Simulation summary

Formula	System	Theory	Remark	Result
the aqueous cleavage of the Zr-O bond of Zr(OSiH3)2(OH)-OSiH3 (a cluster model of a silicate of Zr) by H3PO4	3 further explicit waters, etchant at 1 mol/L, a path on which the metal first binds the new group	B3LYP-D4/C-PCM	this method missed its lab check; the metal has fewer neighbors than in many solids, so may react far more easily than its film; the metal may hold too few waters; ωB97M-V's barriers on metals are below measured ones; forms with a further bridge, which can be much lower, were left out	ΔG at 25 °C from the lower to the upper of the two points defining the ωB97M-V barrier 58.6 kJ mol⁻¹
bare Cu(100) substrate	ordered monolayer of the alcohol C8H18O (R-OH → RO* + ½ H2, R = octyl), coverage 5.26 molecules nm⁻², 2 per surface cell	optB88-vdW on rev-vdW-DF2 geometries	not checked against measurements; noisy by about 0.05 eV	substrate work function before coating 4.84 eV
N₂O/Si(111):Cl, with each top-layer Si bonded to a single Cl	adsorbed without dissociation, 0.87/nm²	RPBE-D3//r2SCAN+rVV10	not checked against measurements	adsorption energy, negative when adsorption is favourable -0.12 eV
Ru(0001)-(2×2) with 0.25 ML of O in hcp sites	C atom (in CH3O; bonded to 3 H and O) of the adsorbed product of the step MeOH → OMe* + H* (MeOH dissociates at a bond to H), adsorbed at an areal density of 0.99/nm²	PBEsol ΔSCF on r2SCAN+rVV10 geometries	not checked against measurements; the product may have lower forms	core-level C 1s binding-energy shift (relative to C bonded to 3 H and O in gaseous MeOH, after adding the adsorbate-free surface's work function) -1.44 eV
substitutional O at the C site near the interface between SiO₂ and the polar faces of 4H-SiC	interface 2 between 4H-SiC (C face, (000-1)) and amorphous SiO₂, 0.1 Å into the SiO₂, 4 Si nearest neighbours	HSE	one site in one model	net magnetic moment (spin only) in charge state 0 0.00 μ_B; distance from the O atom to its nearest bonded neighbor, Si, in the 0 charge state 1.624 Å; intrinsic atomic orbital (IAO) partial charge of O in charge state 0 -0.91 e
the reaction TiCp2* → Ti(cyclo[CCHCHCHCH])(Cp)* + H* on Si/Ti-terminated C54-TiSi2(131) (axes a < b < c)	-	harmonic transition-state theory on rev-vdW-DF2	this method missed its lab check on barriers; an adsorbate's ring lies on the surface, and has nearly left its metal	base-10 logarithm of the forward reaction rate constant in s⁻¹ at 200 °C 4.8; base-10 logarithm of the forward reaction rate constant in s⁻¹ at 300 °C 6.2; base-10 logarithm of the forward reaction rate constant in s⁻¹ at 400 °C 7.2; log10 of the backward rate constant in site⁻¹ s⁻¹ at 300 °C and unit coverages 5.4
amorphous oxide with a metal composition of In:Ga:Zn = 1:1:2	metal with a share of the trapped electrons at interstitial H (charge -1; with two electrons trapped on metals)	r²SCAN	such values missed their lab check, which had only other elements; a learned potential made the glass; most sites may ionize in a larger cell; some sites aren't minima in HSE06; most sites include a lasting rearrangement of the glass; most sites are probably less stable than at charge +1	absolute value of C_Q(¹¹⁵In), averaged over 29 In-occupied sites 279 MHz; min. absolute ¹¹⁵In QCC (C_Q, 29 In sites) 78 MHz; ¹¹⁵In quadrupole coupling e²qQ/h (C_Q), largest magnitude among 29 sites occupied by In 424 MHz; 1σ dispersion in the magnitude of C_Q (e²qQ/h) for ¹¹⁵In over 29 indium sites 99 MHz; average absolute ¹¹⁵In quadrupole coupling constant C_Q for the 9 sites where In is bonded to 3 O 311 MHz; average absolute ¹¹⁵In quadrupole coupling constant C_Q for the 14 sites where In is bonded to 4 O 286 MHz
Cu substituting for Ti at the Σ3 (112)[1-10] symmetric tilt grain boundary in rock-salt TiN	1 solute atom per 0.88 nm²	GGA-PBEsol	not checked against measurements	min E_seg vs. substitutional solute in bulk TiN (E_seg < 0: segregation favored) -0.99 eV